Computed values

Compound	Space group	Theory	Re εr at 633 nm wavelength	Imaginary part of the dielectric constant at a wavelength of 633 nm
Ca3Pt4Si4	Immm	r²SCAN	-8.3	13
BaAu₂	P6/mmm	r²SCAN	0.06	18
ScZrPd	P4mm	r²SCAN	-7.3	16
NbRh3	P63/mmc	r²SCAN	23	33
ordered BaCuSb₀.₅P₀.₅	P6̄m2	r2SCAN+rVV10	9.7	10
La4HfAs5	I4	r2SCAN+rVV10	10	9.8
Y₄Sc₃S₈	C2/m	r²SCAN	-1.8	1.5
SrPd₆As₄	P6̄m2	r²SCAN	-5.0	12
CaScZr2N4	Imma	r²SCAN	2.2	0.56
Y₆Te₃SeS₂	C2/m	r2SCAN+rVV10	-1.3	14
Ba₂InHfO₆	Fm3̄m	r²SCAN	2.0	0.20
Pd₃BiSb	C2/m	r²SCAN	-7.8	17
Pd₂Ag₄Au₃	C2/m	r²SCAN	-7.8	12
Sc₂CoCu₂	I4/mmm	r²SCAN	1.9	14
NaTl₂Rh₃O₈	R3m	r²SCAN	6.2	1.9
Ni₃Cu₃In₂	Pmmm	r²SCAN	-3.8	15